Calculated properties

formula  symmetry  case  method  work function [eV]
ZrTiC$_{2}$  P4/mmm, #123  (110) slab, 9.1 Å film  r²SCAN  4.1